Computed values

When the reaction Ir(Me-amd)* → Ir* + Me-amd* on Al/Ir-terminated IrAl(110) (Me-amd: N,N'-dimethylacetamidinate) is calculated with RPBE//rev-vdW-DF2 (remark: this method puts whole depositions too far uphill), the energy change of the surface reaction, each species adsorbed on its own is 0.58 eV.
When the reaction CH3NH* → CH2NH* + H* on Al-terminated Al3Ta(110) is calculated with r2SCAN+rVV10//rev-vdW-DF2 (remark: not checked against measurements), the energy change of the surface reaction, each species adsorbed on its own is 1.30 eV.
We ran rev-vdW-DF2 on the reaction NbI5* + SiH3* → NbI4* + SiH3I* on Si-terminated NbSi2(10-12) (remark: this method puts whole depositions too far uphill; the surface itself rearranges) and found that its energy change of the surface reaction, each species adsorbed on its own is 0.00 eV.
We ran HSE06-D3(BJ)//r2SCAN+rVV10 on the reaction N-AlMe(OiPr)* + N → N-AlMe(OCMe2)* + NH (hydrogen abstraction by a radical; following N-H* + AlMe2(OiPr) → N-AlMe(OiPr)* + CH4; the grafted Al is bonded to one N and one NH2 of the surface) on NH2/H-terminated AlN(10-10) (one NH2 per surface Al, one H per surface N) (0.93 nm² supercell) (remark: not checked against measurements) and found that its ΔE_rxn (separated reactants → separated products) is 0.36 eV, its ΔE (separated reactants → adsorbed products, before desorption) is 0.11 eV and its energy cost of releasing the product molecule from the surface into the gas phase is 0.25 eV.
We ran optB88-vdW//r2SCAN+rVV10 on the reaction HfCp(NMe2)3 → Hf(C5H5)(NMe2)2* + NMe2* (HfCp(NMe2)3 = (cyclopentadienyl)tris(dimethylamido)hafnium) on bare Mo(110) (1.12 nm² cell) (remark: not checked against measurements) and found that its E(adsorbed products) − E(separated reactants), with the surface annealed is -3.28 eV.
We ran optB88-vdW//rev-vdW-DF2 on the reaction cyclo[C(CH(CH3)2)CHCHC(CH3)(O)CHCH]* → cymene* + O* on Ru(10-15) (cymene: p-cymene) (remark: not checked against measurements) and found that its energy change of the surface reaction, each species adsorbed on its own is -1.38 eV.
We ran ωB97M-V//r2SCAN+rVV10 on the reaction O-H* + HfCp(NMe2)3 → O-Hf(C5H5)(NMe2)2* + HNMe2 (HfCp(NMe2)3 = (cyclopentadienyl)tris(dimethylamido)hafnium) on β-Si3N4(0001) surface with OH and NH densities of 6.0 and 6.0 nm⁻², respectively (1.50 nm² supercell) (remark: not checked against measurements; the slab has a lower form) and found that its ΔE_rxn (separated reactants → separated products) is -1.68 eV.
We ran RPBE//rev-vdW-DF2 on the reaction Ti(CH3CH(CH3)O)3* → Ti(CH3CH(CH3)O)2* + CH3CH(CH3)O* on Si-terminated C54-TiSi2(111) (remark: this method puts whole depositions too far uphill) and found that its energy change of the surface reaction, each species adsorbed on its own is 0.65 eV.
We ran r2SCAN+rVV10//rev-vdW-DF2 on the reaction Si3H8* → SiH3SiHSiH3* + H* on Ru/Si-terminated CsCl-type RuSi(110) (remark: not checked against measurements; an adsorbate has partly split; a bond is so stretched that an adsorbate may be little more than its pieces) and found that its energy change of the surface reaction, each species adsorbed on its own is 0.32 eV.
When the surface reaction CH3O* → HCHO* + H* on the Ni-terminated δ-Ni2Si(100) surface (axes b < a < c) is calculated with optB88-vdW//rev-vdW-DF2 (remark: not checked against measurements), the energy change of the surface reaction, each species adsorbed on its own is 0.72 eV.
When the etch step *RhBr + *Br → RhBr2(g) (the Rh is an adatom, and takes Br from the terrace) on Rh(111) bearing 4.0 terrace Br per nm² (0.99 nm² surface cell) is calculated with RPBE//r2SCAN+rVV10 (remark: not checked against measurements; another form of the site takes a further ligand with no barrier; its electronic state is in doubt; r2SCAN+rVV10's magnetism here may be an artefact), the ΔE_rxn (to adsorbed products) is -0.35 eV and the energy of reaction forming the adsorbed product, lowest-energy structure found is -0.51 eV.
When the elementary step N2H4* → NH2NH* + H* on F-covered Ir(111) with 7.8 preadsorbed F atoms per nm² (surface cell area 1.03 nm²) is calculated with RPBE//rev-vdW-DF2 (remark: not checked against measurements), the energy change of the surface reaction, each species adsorbed on its own is 0.61 eV.